CdPbO2 (P3121, No. 152) by r2SCAN+rVV10 => theoretical density 8.43 g/cm3, decomposition energy (negative if stable) 193 meV/atom, cohesive energy 3.63 eV atom⁻¹